WTe2, 2D form, two monolayers stacked with a 180° twist, tellurium above tungsten by rev-vdW-DF2 -> ionization potential 4.91 eV
GaSe, 2D form, bilayer, one layer rotated by 180°, Se directly above Se by HSE06@PBE -> calculated energy band gap 2.43 eV
AlInGa2Sb4 in P3m1, 1 + 1 superlattice by PET-OMat-S (machine-learned potential) -> ΔE_f -0.12 eV atom⁻¹
WSSe, 2D form by r2SCAN+rVV10 (remark: doubtful) -> conduction band minimum below the vacuum level 3.32 eV
Heusler VCo2Sn by PET-OMat-S (machine-learned potential) -> ΔE_f -0.08 eV atom⁻¹
InGa2AlO6 in R3 by LDA -> calculated energy band gap 2.88 eV
WSeTe, 2D form, two monolayers stacked with a 180° twist, tellurium above selenium by HSE06 -> calculated energy band gap 1.26 eV
SrPt2 in Fd-3m by PBEsol (remark: doubtful: it includes the strain energy of another functional's geometry) -> ΔE_f -0.82 eV atom⁻¹
LiBiS2 in P4/mmm by vdW-DF-C09 -> mean atomic volume 21.7 A^3/atom
BaNi2AsP in Cmmm, m/n superlattice, m = 1, n = 1 by r2SCAN (remark: doubtful: it includes the strain energy of another functional's geometry) -> ΔE_f -0.81 eV atom⁻¹
NbAl5 in P6322 by WC (remark: doubtful: it includes the strain energy of another functional's geometry) -> ΔE_f -0.21 eV atom⁻¹
Bi2Te3, 2D form, double layer, interlayer rotation 180°, Te over a subsurface Te site by LDA (remark: doubtful) -> conduction band minimum below the vacuum level 4.61 eV
M'-type YTaO4 by RPBE (remark: doubtful) -> effective mass of electrons 1.75 m_0
Li2AgBi in F-43m by r2SCAN -> density of states within about 0.4 eV of the Fermi energy 0.050 states/eV per atom
Ta2VN3 in P-6 by PBEsol -> mean atomic volume 10.5 A^3/atom
SnSSe, 2D form, bilayer, parallel stacking, Se over S by LDA (remark: doubtful) -> conduction band minimum below the vacuum level 5.81 eV
AlBP2 in P3m1 by WC -> orientationally averaged effective hole mass (harmonic average) 0.410 m_0
HfTiSi2 in Pmc21, 3 + 3 superlattice by PBE -> calculated energy band gap 0.00 eV
MoWS2Se2 in P-6m2, m/n superlattice, m = 1, n = 1 by PBE+D3(BJ) -> ΔE_f -0.77 eV atom⁻¹
TaInSeS in Pmc21, m/n superlattice, m = 2, n = 2 by AM05 -> ΔE_f -0.82 eV atom⁻¹
SnMgSiGeN4 in Pm, m/n superlattice, m = 2, n = 2 by PBEsol -> effective mass of electrons 0.56 m_0
Mg2CdZnSe2S2 in Cm, m/n superlattice, m = 4, n = 4 by r2SCAN -> ρ 4.803 g/cc, mean NN distance 2.601 Å, lattice constant a 12.57 Å, b lattice parameter 3.802 Å, c-axis length 13.19 Å, β (conventional cell) 100.4 deg
HfSn3Se4S4 in R3m, m/n superlattice, m = 1, n = 1 by LAK -> orientationally averaged effective hole mass (harmonic average) 0.590 m_0
Ba2CoAgAs2 in Pmm2 by MACE-MPA-0 (machine-learned potential) -> polycrystalline shear modulus in the Voigt-Reuss-Hill approximation 26.18 GPa, Young's modulus E in the Hill approximation 65.23 GPa